DFT results

hydroxylated monoclinic ZrO2(-111), with 4.5 bridging OH per nm², surface Zr atom (bonded to 6 O, and to N of the adsorbate; 1.5 Å below the adsorbate-free surface's top heavy atom; one of 2 alike) beside the adsorbed product of the step O-Zr(C5H5)(NMe2)2* + O3 → O-Zr(NMe2)2(C5H5O3)* (earlier: ZrCp(NMe2)3 binds at O-H and loses NMe2 as HNMe2), coverage 0.75 per nm²; r²SCAN+rVV10 (remark: the product may have lower forms); length of the shortest zirconium–oxygen bond 2.08 Å; longest Zr–O bond length 2.31 Å; Zr–N(ads) bond length 2.42 Å